{"compound": "amorphous InGaZnO4 quenched at 270 K/ps", "system": "O atom (bonded to 1 In and 3 Zn; 3.68 Å from the defect) at interstitial H (charge +1; as a hydroxyl; nearest metals In at 2.7 Å, Zn at 2.8 Å, In at 2.8 Å, In at 3.1 Å and In at 3.1 Å)", "method": "r²SCAN", "remark": "such values missed their lab check; a learned potential made the glass; includes a lasting rearrangement of the glass", "¹⁷O NMR quadrupolar coupling parameter C_Q [MHz]": 1.21, "η (EFG)": 0.39}